Calculated properties

Zn4Al (space group C2/m) by HSE06 hybrid DFT => calculated bandgap energy 0.0 eV
monoclinic Sr2GeS4 (space group P21/m, No. 11) by DD-PBE0 => calculated bandgap energy 4.0 eV
PuCl3 (space group P63/m), +4.5% biaxial strain in the (0001) plane by HSE06 hybrid DFT (remark: doubtful) => calculated bandgap energy 0.0 eV
Hf2GeN4 (space group I-42d) by HSE06 hybrid DFT => calculated bandgap energy 2.7 eV
orthorhombic RbNbTe3 (space group Cmc21, No. 36) by r2SCAN meta-GGA => calculated bandgap energy 0.0 eV
monoclinic ordered In0.25Al0.75N (space group Pm, No. 6) by DD-RSH-CAM => calculated bandgap energy 3.9 eV
tetragonal ordered Sn0.25Si0.75 (space group P-4m2, No. 115) by HSE06 hybrid DFT => calculated bandgap energy 0.7 eV
TaPdS2 (space group R-3m) by HSE06 hybrid DFT => calculated bandgap energy 0.0 eV